compound & space group & system & measured & method & formation energy from the elements [eV/atom] \\
\hline
Ca₂LuTaO₆ & Pc & - & - & r²SCAN & -3.4 \\
Cs₂Mn₄Se₅ & I4/m & - & - & r2SCAN+rVV10 & -1.2 \\
Sr6CuFe2WO14 & C2 & - & - & r2SCAN+U & -2.5 \\
Pt4AgAu & Cm & - & - & r²SCAN & 0.0 \\
Lu2Co2I & P63/mmc & - & - & r²SCAN & -0.5 \\
ErPdCu₄ & F4̄3m & - & - & r²SCAN & -0.4 \\
K2BaP4 & Cmcm & no spin & - & r²SCAN & -0.6 \\
Nb5CoGa2 & I4/mcm & - & - & r²SCAN & -0.3 \\
ZrMo₃N₆ & P6₃/mcm & - & - & r²SCAN & -0.7 \\
Fe₂GeO₅ & Pnma & - & - & GGA-PBEsol & -1.4 \\
CsGaSi₂As₄ & I4̄m2 & - & - & HSE06+D3 & -0.2 \\
Mo3P4 & P63/mmc & - & - & r²SCAN & -0.6 \\
Cs₄Au₃ & R3̄m & - & - & vdW-DF-cx & -0.2 \\
MgV₁₀Cu₇ & Amm2 & - & - & r²SCAN & 0.0 \\
URh6Sn & P4/mmm & - & - & r²SCAN & -0.5 \\
SrCu₂SiO₄ & I4̄2m & - & - & r²SCAN & -2.1 \\
Fe₃NiSi₄ & R3 & - & - & GGA-PBEsol & -0.6 \\
bixbyite-type Bi₂O₃ & - & - & Bi2O3 (P21/c): formation enthalpy = -577 kJ/mol (298 K) & r²SCAN & -1.2 \\
LiAg₄F₅ & I4 & - & - & r²SCAN & -1.5 \\
V₂Si₄O₁₃ & C2 & - & - & r2SCANh & -2.8 \\
SiC & P6₃ & - & SiC (phase not stated): formation enthalpy = -15 kcal/mol (298 K) & r²SCAN & -0.2 \\
Ni₄Zn₅As₄ & P4̄3m & - & - & r²SCAN & -0.1 \\
WPd₈ & I4/mmm & - & - & r²SCAN & -0.1 \\
KAg₂SbS₄ & I222 & - & - & r2SCAN+rVV10 & -0.5 \\